Simulation summary

Formula  Space group  System  Theory  Remark  Result
gas-phase reaction SbH2Et → SbH + C2H6  -  -  ωB97M-V//PBE0-D3(BJ)  not checked against measurements; the products need a change of spin  single-step barrier height in enthalpy at 298 K 179.5 kJ mol⁻¹; one-step activation free energy at 298 K and 1 bar 178 kJ mol⁻¹; one-step activation free energy at 500 K and 1 bar 176 kJ mol⁻¹; one-step activation free energy at 700 K and 1 bar 176 kJ mol⁻¹
dissociative electron ionisation of an isolated W(CO)4(PF3) molecule into W(CO)3(PF3)⁺, neutral CO and 2 outgoing electrons  -  -  B2GP-PLYP-D3(BJ)//ωB97X-D3(BJ)  not checked against measurements  thermochemical onset at 0 K 10.36 eV
Al(CH3)2 on Co(0001)  -  -  rev-vdW-DF2  this method missed its lab check  formation energy referenced to solid Al and gas-phase CH4 and H2 0.09 eV
F-terminated m-HfO2(-111) (18.3 F nm⁻²)  -  surface Hf atom (bonded to 3 O and 4 F, and to O of the adsorbate; 2.1 Å below the adsorbate-free surface's top heavy atom) beside intact adsorbed iPrOH, adsorbate coverage of 0.76 per nm²  PBEsol ΔSCF on r2SCAN+rVV10 geometries  its lab check passed, but had no case like this; the surface is metastable, as it has a lower form; a bond of the surface opens; less sure for a transition metal in a compound  Hf 4f7/2 CLS relative to the substrate component 0.92 eV
a-In–Ga–Zn–O with cation ratio In:Ga:Zn = 4:2:3  -  O atom (bonded to 1 In and 3 Zn; 3.41 Å from the defect) at interstitial H (charge +1; as a hydroxyl; nearest metals Zn at 2.3 Å, Zn at 2.6 Å, Zn at 2.7 Å, In at 2.8 Å and In at 2.8 Å)  LAK on r2SCAN geometries  such values missed their lab check; a learned potential made the glass  ¹⁷O QCC (C_Q) 2.76 MHz
gas-phase reaction ZrH(OMe)3 → ZrH(OMe)2 + OMe  -  -  r2SCAN-D4//PBE0-D3(BJ)  not checked against measurements  BDE_298 474.2 kJ mol⁻¹
SiH4 on clean α-Al2O3(0001)  -  undissociated, 0.73 molecules/nm²  r2SCAN+rVV10  at best metastable, as a reacted form is lower in r2SCAN+rVV10  Bader charge on the adsorbate (net, positive for electron loss) 0.00 e; E_vac(after adsorption) − E_vac(before adsorption) -0.25 eV
reaction Rh(acac)(cod)* + O* → Rh(CH3C(O)CHC(CH2)O)(cod)* + OH* on Rh(111)  -  acac: acetylacetonate, cod: 1,5-cyclooctadiene  r2SCAN+rVV10//rev-vdW-DF2  this method puts whole depositions too far uphill; the slab's lower magnetic state isn't used  ΔE_rxn (species adsorbed separately) -0.15 eV
the reaction Al(CH2CHCH2)(N(CH3)2)2* → Al(CH2CHCH2)(N(CH3)2)* + N(CH3)2* on Al/Co-terminated CoAl(110)  -  -  optB88-vdW//rev-vdW-DF2  the same calculation in rev-vdW-DF2 missed its lab check  transition-state energy relative to the gas-phase reactant -2.66 eV
thermal ALD recipe for CoSi2 that doses Co(Me-amd)2 and then SiH3Cl onto the Si-terminated CoSi2(111) substrate  -  doses: 10 Pa for 2 s then 100 Pa for 10 s, with 5 s purges, Me-amd: N,N'-dimethylacetamidinate  a mean-field microkinetic model on RPBE//rev-vdW-DF2 (worse than guessing on published processes)  this model missed its lab check; growth from the precursor alone may be false; the precursor already loosens a ligand as it lands; the model has no sink for the precursor's carbon, so any that stays limits growth; some by-products' volatility is assumed; saturation is unsure, as dense layers rebuild the surface; self-limited growth, off the film's composition  net Co growth per cycle at 400 °C 3.2 atoms/nm²; net Si growth per cycle at 400 °C 3.2 atoms/nm²
polar orthorhombic (Pca21) Hf0.5Zr0.5O2 with La on 6.25% of the cation sites and compensating vacancies on 1.56% of the O sites  -  (001) film at -1% biaxial strain, one quasi-random Hf15Zr15La2O63 cell, uniform polarization reversal with oxygen crossing the cation planes, through Pbcm  HSE06 on r2SCAN+rVV10 geometries  not checked against measurements  energy barrier for polarization reversal 160.4 meV per formula unit
Hf(NEtMe)4 adsorbed on dried amorphous SiO2, with strained, exposed Si and 1.4 free OH per nm²  -  undissociated, 0.69 molecules/nm²  RPBE-D3//r2SCAN+rVV10  the same calculation in r2SCAN+rVV10 missed its lab check; one small patch, and a learned potential made the glass; the surface is metastable, as it has a lower form; at best metastable, as a reacted form is lower in r2SCAN+rVV10  E_slab+ads − E_slab − E_ads,free -1.60 eV
Ir_5/α-MoO3(010) (clean surface)  -  before reaction with the surface  PBEsol  the same calculation in r2SCAN+rVV10 missed its lab check; the flat form isn't level  energy of the heaped or upright form less the flat-lying form -0.66 eV
*CH2CC → *CHCC + *H over W(110)  -  -  rev-vdW-DF2  this method missed its lab check  activation energy from the adsorbed reactant 0.80 eV
the reaction Cu(dmap)2* → Cu(CH3N(CH3)CH2CH(CH2)O)(dmap)* + H* on Al-terminated θ-CuAl2(001) precovered with 3.8 CH3 per nm²  -  1.83 nm² cell, dmap: 1-dimethylamino-2-propoxide  harmonic transition-state theory on rev-vdW-DF2  this method missed its lab check on clean surfaces' barriers; the surface itself rearranges; the layer rearranges into a higher form than its reference, and a lower one may exist; the search may have missed a lower arrangement of the layer; may be too fast, as any rise to the separated fragments isn't counted  base-10 logarithm of the forward reaction rate constant in s⁻¹ at 200 °C -1.3; base-10 logarithm of the forward reaction rate constant in s⁻¹ at 300 °C 1.2; base-10 logarithm of the forward reaction rate constant in s⁻¹ at 400 °C 2.9; common logarithm of the reaction probability per surface collision from the gas phase at 300 °C, layer blocking not included 0.0
Mo(CH2CHCH2)* → Mo* + CH2CHCH2* on the Mo(321) surface  -  -  rev-vdW-DF2  this method missed its lab check; the barrier may be too low, as DFT didn't follow the whole path  activation energy from the adsorbed reactant 0.62 eV
a-InZnO (In:Zn = 1:3)  -  Zn atom (neighbours O at 2.04, 2.04, 2.07 and 2.08 Å; H at 1.68 Å; nearest metal Zn at 2.72 Å; 1.68 Å from the defect) at interstitial H (charge -1; as H on metal; nearest metals Zn at 1.7 Å, Zn at 1.7 Å, Zn at 2.6 Å, In at 3.0 Å and Zn at 3.1 Å)  r²SCAN  such values missed their lab check; a learned potential made the glass; usually not the lowest form at this charge; includes a lasting rearrangement of the glass  C_Q(⁶⁷Zn) 17.6 MHz; asymmetry η_Q of the quadrupole coupling tensor 0.52
adsorbate-free W(110) against non-crystalline Si3N4 with 4.3 NH2 and 4.3 NH per square nanometre  -  initial uptake of Hf(NO3)4 after the inhibitor (dimethylamino)trimethylsilane (100 Pa; a layer with a one-molecule gap in each cell wherever it stays), partial pressure of the precursor: 10 Pa  transition-state theory on rev-vdW-DF2//r2SCAN+rVV10 (no better than guessing on published processes)  this method missed its lab check on sticking probabilities; first steps on ideal surfaces, not a film's selectivity; one patch of a glass that a learned potential made; the limits are for a further step that takes 1 s or no time; the slab has a lower form; this approach missed its lab check on selectivity; uptake on Si3N4 may be too high; uptake on W(110) may be too high  minimum log10 ratio of the uptake rate on W(110) to that on Si3N4 at 150 °C 0.0; log10(uptake rate on W(110) / uptake rate on Si3N4) at 150 °C, upper limit 1.6
the reaction O2* → 2 O* on Ni/Si-terminated NiSi(010) (axes b < a < c)  -  -  harmonic transition-state theory on r2SCAN+rVV10//rev-vdW-DF2  the same calculation in rev-vdW-DF2 missed its lab check on barriers; it probably has a faster way to split; no saddle was found on the path  base-10 logarithm of the forward reaction rate constant in s⁻¹ at 200 °C 13.0; base-10 logarithm of the forward reaction rate constant in s⁻¹ at 300 °C 13.1; base-10 logarithm of the forward reaction rate constant in s⁻¹ at 400 °C 13.1; log10 of the backward rate constant in site⁻¹ s⁻¹ at 300 °C and unit coverages -23.4; log10 of the reactive sticking coefficient at 300 °C 0.0
asymmetric (0 0 1)/(-2 2 1) boundary in a 70.5° [110] tilt bicrystal of CsCl-type RuAl  -  -  LAK + Landauer transport  the same calculation in r2SCAN missed its lab check on pure metals' clean boundaries; without spin, though a magnetic state lies lower  specific resistance 1.83 fΩ m²; mean electron reflectivity seen from the (0 0 1) grain 69.3 %; mean electron reflectivity seen from the (-2 2 1) grain 71.7 %; Landauer G/A 0.3864 ×10¹⁵ S/m²
BaPdAs2  Cmcm  r²SCAN geometry, c < a < b setting  LAK + Boltzmann transport with a constant relaxation time  the same calculation in r2SCAN missed its lab check on Hall coefficients for a constant mean free path; may not be converged; so anisotropic that a polycrystal's value can lie far from the mean  weak-field ordinary Hall coefficient at 295 K with the magnetic field along the a axis -5.37 ×10⁻¹⁰ m³/C; low-field ordinary Hall constant at 295 K for a field applied along the b direction (positive if hole-like) 1.25 ×10⁻¹⁰ m³/C; low-field ordinary R_H (295 K, H ∥ c) 7.12 ×10⁻¹⁰ m³/C; directional mean of the ordinary Hall coefficient for ω_cτ ≪ 1 at 295 K (R_H < 0 for electrons) 1.00 ×10⁻¹⁰ m³/C
a shorted capacitor of polar (Pca21) Hf0.5Zr0.5O2 (001) between Zr-ended ZrB2(0001) electrodes  -  8 cation planes thick, ordered alloy, AlB2-type ZrB2 strained to fit the film, abrupt single-domain model, polarization counted from cubic fluorite, planes counted from the interface that the polarization points away from  r2SCAN+rVV10  not checked against measurements; the film became distorted at an interface  N(E_F) in cation plane 7 0.069 per eV per cation; N(E_F) in cation plane 8 0.26 per eV per cation
gas-phase dissociative electron attachment e⁻ + Co(CO)2(NO)(CNMe) → Co(CO)2(NO)⁻ + CNMe  -  CNMe: methyl isocyanide  ωB97M-V//ωB97X-D3(BJ)  not checked against measurements; spin-contaminated  thermochemical onset at 0 K -0.16 eV
B-ditantalum pentoxide  -  Li interstitial (Li_i)  r2SCAN with HSE06 band edges + a hydrogenic model with r2SCAN's band mass  a lower state may be missing; not converged with the cell's size; the host's gap is unsure  (1+/0) donor level above the valence band 4.71 eV; (1+/0) donor level below the conduction band 0.03 eV
OH adsorbed on Ir(111) precovered with 7.8 O per nm²  -  1.03 nm² cell  r2SCAN+rVV10//rev-vdW-DF2  the same calculation in rev-vdW-DF2 missed its lab check on clean surfaces  formation energy referenced to gas-phase H2O and H2 0.54 eV; ΔΔE_ads vs. clean surface (positive = weaker binding) 0.44 eV
CH2C(CH2)NC(CH3)NCCH2* → CH3C(N)NC(CH2)CH2* + CH2C* step on the Ni-terminated (100) facet of δ-Ni2Si, indexed with b < a < c  -  -  harmonic transition-state theory on rev-vdW-DF2  this method missed its lab check on barriers  base-10 logarithm of the forward reaction rate constant in s⁻¹ at 200 °C -0.2; base-10 logarithm of the forward reaction rate constant in s⁻¹ at 300 °C 2.3; base-10 logarithm of the forward reaction rate constant in s⁻¹ at 400 °C 4.0; log10 of the backward rate constant in site⁻¹ s⁻¹ at 300 °C and unit coverages 1.2
gas-phase dissociation CH2(SiMe3)2 → (CH3)2SiCH2Si(CH3)3 + CH3  -  parent molecule: bis(trimethylsilyl)methane  r2SCAN-D4//ωB97X-D3(BJ)  not checked against measurements  bond dissociation energy at 0 K 3.59 eV
aqueous [Fe(C2H7NO)(H2O)5]³⁺  -  octahedral, sextet, ligand bound by 1 alcohol O, protonated at amine N; ligand, in any protonation state: ethanolamine  ωB97M-V/SMD//B3LYP-D4 with no outer waters  -  orbital energy of the HOMO -10.856 eV; E_LUMO (possibly a diffuse state) -1.420 eV; gas-to-solution transfer energy (continuum solvent model) -1812.8 kJ mol⁻¹; electric dipole moment with respect to the center of mass 12.67 D
InP (F-43m) with S on 6.25% of the P sites (1.2×10²¹ cm⁻³)  -  periodic array of neutral dopants, at the undoped r2SCAN+rVV10 lattice, no spin-orbit coupling  LAK on r2SCAN geometries  not checked against measurements  number of conduction electrons per impurity atom 1
clean Cu(111) vs. amorphous SiO2 with 4.1 OH/nm²  -  initial uptake of (cyclopentadienyl)tris(dimethylamido)hafnium after the inhibitor aniline (100 Pa; a full layer wherever it stays), partial pressure of the precursor: 10 Pa  transition-state theory on r2SCAN+rVV10 (no better than guessing on published processes)  this method missed its lab check on sticking probabilities; first steps on ideal surfaces, not a film's selectivity; one patch of a glass that a learned potential made; the limits are for a further step that takes 1 s or no time; the slab has a lower form; this approach missed its lab check on selectivity; uptake on Cu(111) is rough  minimum log10 ratio of the uptake rate on Cu(111) to that on SiO2 at 150 °C -38.0; minimum log10 ratio of the uptake rate on Cu(111) to that on SiO2 at 250 °C -32.0; log10(uptake rate on Cu(111) / uptake rate on SiO2) at 150 °C, upper limit -35.9; log10(uptake rate on Cu(111) / uptake rate on SiO2) at 250 °C, upper limit -30.3
β-phase Si3N4(0001) covered by 6.0 OH and 6.0 NH per nm²  -  reaction O-H* + MoO2(acac)2 → O-MoO2(acac)* + Hacac (MoO2(acac)2 = bis(acetylacetonato)dioxomolybdenum), 1.50 nm² surface unit cell  rev-vdW-DF2//r2SCAN+rVV10  not checked against measurements; the slab has a lower form  ΔE, separated reactants → adsorbed products -0.85 eV; E(separated products) − E(separated reactants) -0.28 eV; reaction energy for desorption of the gaseous product 0.57 eV
LaRu2As2  I4/mmm  crystal structure from r2SCAN  r²SCAN  -  ρλ along the a axis at constant λ 21.9 ×10⁻¹⁶ Ω m²; ρ₀λ product along c (constant mean free path approximation) 9.22 ×10⁻¹⁶ Ω m²; ρ·λ (constant-MFP model, with ρ taken as 3/Tr σ) 15.0 ×10⁻¹⁶ Ω m²